Computed values

compound & case & functional & remark & result \\
\hline
non-crystalline InGaZnO$_{4}$ with 6.9 surface OH groups per square nanometer & bis(ethylcyclopentadienyl)ruthenium adsorbed, 1.16 nm² cell, gas at 10 Pa & transition-state theory on rev-vdW-DF2//r2SCAN+rVV10 & not checked against measurements; crowded by its periodic images; one patch of a glass that a learned potential made; the slab has a lower form & base-10 logarithm of the equilibrium fractional coverage of the intact adsorbate at 250 °C, without reactions -4.5 \\
amorphous SiO2 with 4.1 F per nm² & HfCl4 adsorbed, 1.45 nm² cell & transition-state theory on ωB97M-V//r2SCAN+rVV10 & not checked against measurements; one patch of a glass that a learned potential made; the slab has a lower form & activation energy for molecular desorption from the Arrhenius equation at 250 °C 0.55 eV; log10 k$_{des}$ (k$_{des}$ in s⁻¹) for desorption of the intact molecule at 150 °C 9.8; log10 k$_{des}$ (k$_{des}$ in s⁻¹) for desorption of the intact molecule at 250 °C 11.1; log10 k$_{des}$ (k$_{des}$ in s⁻¹) for desorption of the intact molecule at 350 °C 11.9; log10 k$_{des}$ (k$_{des}$ in s⁻¹) for desorption of the intact molecule at 450 °C 12.5 \\